Simulation summary

- H/Si0.5Ge0.5(100)-(2×1) with two H per dimer (one on each atom), band of the bend of GeH bonded to Ge and two Si (mixed with the bend of GeH bonded to three Si; 2 modes per cell) at the reacting site before the step Si-H* + MoO2Cl2 → Si-MoO2Cl* + HCl, simulation cell of 1.2 nm²: GGA-PBEsol (remark: one random arrangement of the alloy) harmonic band position averaged over modes with intensities as weights 539 1/cm